Simulation summary

Task: estimate the DFT-LDA result for VBrCl in P3m1, No. 156 (remark: not the ground state).
Answer: bulk modulus B 37 GPa